Calculated properties

| Crystal | Space group | Case | Functional | E_vac − EF [eV] |
|---|---|---|---|---|
| (011) MnP-type PtGe surface | Pnma | - | r2SCAN+rVV10 | 4.9 |
| (310) perovskite-type Rh3CeB surface | - | - | r2SCAN+rVV10 | 4.0 |
| neodymium cadmium antimonide (Nd2CdSb4) | P-4m2 | (113) slab | r2SCAN+rVV10 | 4.3 |
| (001) intermetallic NdMg2Ga4 surface | Immm | - | r2SCAN | 3.8 |